Simulation summary

At the r²SCAN level, TlZnVO4 (P63) shows a calculated density of 5.36 g cm⁻³, an energy relative to competing phases of -13 meV/atom and a cohesive energy (E_coh) of 4.80 eV atom⁻¹.

According to r²SCAN, NiAlSi (I4/mmm) has a calculated density of 4.58 g cm⁻³, an energy relative to competing phases of 103 meV/atom, a cohesive energy (E_coh) of 4.73 eV atom⁻¹ and a D(E_F) of 0.25 per eV per atom.

According to r²SCAN, BeB2C2 (P63/mmc) has a calculated density of 2.33 g cm⁻³, an energy relative to competing phases of 27 meV/atom and a cohesive energy (E_coh) of 6.41 eV atom⁻¹.

According to r²SCAN, UTcC2 (Pnma) has a calculated density of 12.13 g cm⁻³, an energy relative to competing phases of -6 meV/atom, a cohesive energy (E_coh) of 7.01 eV atom⁻¹ and a D(E_F) of 0.50 per eV per atom.